First-principles data

Mo(110) (clean surface), C atom (in C4H11NSi; bonded to 3 H and C) of reacted SiH3(NEt2) (split into C4H11NSi (on Mo) and 2 × H (on Mo)), adsorbed at a surface density of 0.89 × 10¹⁴ per cm²; r2SCAN ΔSCF on r2SCAN+rVV10 geometries (remark: not checked against measurements; other products may be lower; the hole is probably overscreened in this small cell; a charge-transfer final state, so the main line may lie higher); core-level C 1s binding-energy shift (relative to C bonded to 3 H and C in gaseous SiH3(NEt2), after adding the adsorbate-free surface's work function): -0.24 eV; final-state (screening) part of the C 1s shift (relative to C bonded to 3 H and C in gaseous SiH3(NEt2), after adding the adsorbate-free surface's work function): -1.50 eV
a-InGaZnO4 surface at a coverage of 6.9 OH/nm², band of the In-O stretch of OH bonded to Al and In (mixed with the skeletal bend at Al bonded to two C and two O; one mode per cell) at the reacting site after the step O-H* + AlMe3 → O-AlMe2* + CH4, simulation cell of 1.2 nm²; DFT-PBEsol (remark: not checked against measurements; one small patch, and a learned potential made the glass; the product may have lower forms); infrared band strength per cell for out-of-plane polarisation: 0.6 km/mol
Co (P63/mmc), P migration by the interstitial mechanism, ferromagnetic; PBEsol on rescaled RPBE geometries (remark: not checked against measurements); migration barrier for 3D diffusion without ZPE correction: 0.72 eV; activation energy for three-dimensional migration including RPBE zero-point energy: 0.71 eV
bilayer of GaSe-type Ga2SSe (Se-Ga-Ga-S from the bottom) on HfS2 with its upper layer shifted 5/6 of the cell's long diagonal from AbC CbbC stacking, stacking letters from the bottom up, uppercase anions and lowercase cations, common strained lattice, AbC AccA at a shift of 1/3; r2SCAN+rVV10 (remark: not checked against measurements); energy relative to AbC AccA stacking: 43.90 meV per unit cell; van der Waals gap (distance between facing atomic planes): 3.514 Å; out-of-plane potential difference (top minus bottom, in vacuum): -144.8 mV
otherwise adsorbate-free GaN(10-10) surface, reaction NH3(g) + CH3* → NH2* + CH4(g) (exchange with a surface group; the molecule's H atom bonds to the surface group's C atom, and the rest of the molecule stays on the surface) at a surface Ga atom, N-H at a neighbouring site, 1.32 nm² periodic surface cell; rev-vdW-DF2//r2SCAN+rVV10 (remark: not checked against measurements; a higher saddle may lie on the way; the barrier may be largely the molecule's release from another site; the saddle covers only a later part of the step); activation barrier relative to the adsorbed state: 1.47 eV; transition state energy with respect to the isolated reactants: -0.06 eV
As vacancy near the interface of pseudomorphic Al0.25Ga0.75As on GaAs(001), in the Al0.25Ga0.75As, 2.1 Å away from interface 1, site bonded to 1 aluminum and 3 gallium atoms; HISS (remark: one site in one model; a metastable level in HSE06; not converged with the cell's size; the same calculation in HSE06 missed its lab check); ε(0/-1) − E_VBM, GaAs: 0.87 eV; ε(-1/-2) − E_VBM, GaAs: 1.42 eV; ε(-2/-3) − E_VBM, GaAs: 1.29 eV
α-Al2O3 (R-3c), Hf on Al's site next to a vacancy of O, charge 0, spin 1/2, about C1 symmetry, nucleus: Al with 5 O at 1.88 to 2.02 Å, 2.91 Å from the atom with the most spin; hybrid DFT (HSE06) (remark: the isotropic part lacks core polarization); ²⁷Al principal hyperfine constant Aii (smallest in magnitude): 164 MHz; intermediate-magnitude principal component of A(²⁷Al): 166 MHz; aluminum-27 A-tensor principal value with the largest magnitude: 195 MHz
monoclinic ZrO2 (P21/c), As on O's site, on the O site with 3 Zr neighbours at a mean 2.09 Å, net spin 1 μB at charge 0 and 0 μB at charge -1; HISS (remark: it has rearranged away from the named sites; one charge is never the lowest (negative U); such barriers missed their lab check, and real ones can be far lower); classical electron trapping barrier from configuration-coordinate potential energy curves, defect charge 0 before capture: 0.37 eV; Marcus electron-capture barrier, q = 0: 0.37 eV
gas-phase dissociative electron attachment e⁻ + NiCl2(NCMe) → NiCl(NCMe)⁻ (rearranged) + Cl, NCMe: acetonitrile; PBE0-D3(BJ)//ωB97X-D3(BJ) (remark: not checked against measurements; the double hybrid and the other functionals disagree); Eth (thermochemical, 0 K): 1.83 eV
transition state for conversion of Ta(CH3)2(NH2)Cl2 and NH3 into Ta(CH3)(NH2)2Cl2 and CH4 by homogeneous vapor-phase protonolysis, reaction path with 2S+1 = 1; ωB97X-D3(BJ); magnitude of the imaginary wavenumber: 1408 cm-1; r_Ta–H (extra reactant–reactant bond): 2.09 Å; bond order (Mayer) of the additional Ta···H bonding interaction between the reactants: 0.15; Hirshfeld fragment charge (first reactant): -0.04 e
Ru (P63/mmc), ordered alloy with Mo on 1 of 16 Ru sites, neutral Ru15Mo cell of symmetry P-6m2, in tension along [0001], other stresses relaxed; DFT (r2SCAN); true stress σ at a tensile strain of 1%: 5.75 GPa; true stress σ at a tensile strain of 2.5%: 13.8 GPa; true stress σ at a tensile strain of 5%: 25.6 GPa; true stress σ at a tensile strain of 7.5%: 35.5 GPa; true stress σ at a tensile strain of 8.8%: 39.6 GPa; true stress σ at a tensile strain of 10%: 43.2 GPa
gas-phase ion-pair formation e⁻ + Bi(NMe2)2 → Bi(NMe2)⁻ + NMe2⁺ (rearranged) + e⁻; CCSD(T)//ωB97X-D3(BJ) (remark: not checked against measurements); Eth (thermochemical, 0 K): 6.10 eV
(101) surface of α-cristobalite SiO2 with 4.9 Q³ silanols/nm², band of the Si-O stretch of OH bonded to Hf and Si (one mode per cell) at the reacting site after the step Hf-O-H* + AlMe3 → Hf-O-AlMe2* + CH4 (earlier: HfCl4 binds at O-H and loses Cl as HCl, then H2O replaces the grafted group's Cl with OH, releasing HCl (three times)), simulation cell of 1.6 nm²; r2SCAN+rVV10 (remark: such values missed their lab check in r2SCAN+rVV10; the product may have lower forms); band position (harmonic approximation): 812 cm-1
rupture of the Ti–N bond of TiF3-NHTi(OH)3 (a molecular model of the oxidised surface of titanium nitride) by the OH⁻ anion in water, explicit solvation by 3 extra waters, 1 molar etchant, hydrolytic mechanism; LC-ωPBE-D3(BJ)/SMD//B3LYP-D4 (remark: this method missed its lab check; the change with temperature is unreliable; rough, as its top isn't a saddle; the metal has fewer neighbors than in many solids, so may react far more easily than its film; the metal may hold too few waters; ωB97M-V's barriers on metals are below measured ones; forms with a further bridge, which can be much lower, were left out); log10 of the Eyring rate constant per bond (s⁻¹) at 80 °C and 1 M etchant: 9.0
CaF2 (Fm-3m), interstitial Cl; r2SCAN with HSE06 band edges (remark: a lower state may be missing; the guest may have taken a host atom's site; a further charge may be stable; the carriers may be the host's own; a charge may not be stable); most positive thermodynamically stable charge state: 3 e
interstitial oxygen near the Si(001)/SiO2 interface (model 2), 0.1 Å into the Si from interface 1, bonded to 2 Si at charge 0; DFT (r2SCAN) (remark: one site in one model; shallow levels aren't counted); stable charge q for EV ≤ EF ≤ EC of Si: 0.00 e